Calculated properties

* reaction ReOCl(g) + e⁻ → ReCl⁺(g) + O(g) + 2e⁻: PBE0-D3(BJ)//ωB97X-D3(BJ) (remark: not checked against measurements; includes a large, rough spin-orbit shift) Eth (thermochemical, 0 K) 14.32 eV
* gas-phase dissociative electron attachment e⁻ + Ir(MeCp) → Ir + MeCp⁻: PBE0-D3(BJ)//ωB97X-D3(BJ) (remark: not checked against measurements; includes a large, rough spin-orbit shift) Eth (thermochemical, 0 K) 1.30 eV
* reaction WO2H2(g) + e⁻ → W(O)H2⁺(g) + O(g) + 2e⁻: CCSD(T)//ωB97X-D3(BJ) (remark: not checked against measurements; some of this molecule's thresholds have a large triples correction) Eth (thermochemical, 0 K) 15.83 eV
* reaction Ni(CO)3(PH3)(g) + e⁻ → Ni(CO)3(g) + PH3⁺(g) + 2e⁻: PBE0-D3(BJ)//ωB97X-D3(BJ) (remark: not checked against measurements) Eth (thermochemical, 0 K) 10.70 eV
* the gas-phase ion-pair formation e⁻ + Ni(C2Me2)(CO)2 → Ni(C2Me2)(CO)⁻ + CO⁺ + e⁻, C2Me2: 2-butyne: r2SCAN-D4//ωB97X-D3(BJ) (remark: not checked against measurements; the double hybrid and the other functionals disagree) Eth (thermochemical, 0 K) 15.05 eV
* dissociative ionization of gaseous Ru(CO)3(PH3) to Ru(CO)2(PH3)⁺ + CO + 2e⁻ by electron impact: r2SCAN-D4//ωB97X-D3(BJ) (remark: not checked against measurements) Eth (thermochemical, 0 K) 8.96 eV
* the gas-phase dissociative electron attachment e⁻ + Ni(CO)3(thf) → Ni(CO)2(thf)⁻ (as loosely held pieces) + CO, thf: tetrahydrofuran: r2SCAN-D4//ωB97X-D3(BJ) (remark: not checked against measurements; the double hybrid and the other functionals disagree) Eth (thermochemical, 0 K) 1.17 eV
* the gas-phase dissociative ionization e⁻ + BH2(NCO) → BH(NCO) + H⁺ + 2 e⁻: ωB97M-V//ωB97X-D3(BJ) (remark: not checked against measurements) Eth (thermochemical, 0 K) 17.84 eV
* reaction ClF2(g) + e⁻ → ClF⁺(g) + F(g) + 2e⁻: ωB97M-V//ωB97X-D3(BJ) (remark: not checked against measurements) Eth (thermochemical, 0 K) 13.25 eV
* the gas-phase dissociative ionization e⁻ + C2H3Cl → CHClCH + H⁺ + 2 e⁻, parent molecule: chloroethylene: CCSD(T)//ωB97X-D3(BJ) Eth (thermochemical, 0 K) 18.37 eV
* gas-phase ion-pair formation e⁻ + Si(vinyl)F → SiF⁺ + C2H3⁻ + e⁻: CCSD(T)//ωB97X-D3(BJ) (remark: not checked against measurements) Eth (thermochemical, 0 K) 10.35 eV
* gas-phase dissociative electron attachment e⁻ + AlMe2(iPr) → AlMe2⁻ + iPr: B2GP-PLYP-D3(BJ)//ωB97X-D3(BJ) (remark: not checked against measurements) Eth (thermochemical, 0 K) 2.19 eV
* gas-phase ion-pair formation e⁻ + Hf(NMe2)2(OH)2 → Hf(NMe2)(OH)2⁺ + NMe2⁻ + e⁻: r2SCAN-D4//ωB97X-D3(BJ) (remark: not checked against measurements) Eth (thermochemical, 0 K) 9.31 eV
* gas-phase dissociative electron attachment e⁻ + InMe2(OCH2CF3) → InMe(OCH2CF3) + CH3⁻: ωB97M-V//ωB97X-D3(BJ) (remark: not checked against measurements) Eth (thermochemical, 0 K) 2.69 eV
* dissociative attachment of a free electron to GeHBr (gas phase, products GeH⁻ and Br): r2SCAN-D4//ωB97X-D3(BJ) (remark: not checked against measurements) Eth (thermochemical, 0 K) 2.19 eV
* the gas-phase ion-pair formation e⁻ + Al(OSiH3) → Al⁺ + SiH3O⁻ + e⁻: CCSD(T)//ωB97X-D3(BJ) (remark: not checked against measurements) Eth (thermochemical, 0 K) 8.70 eV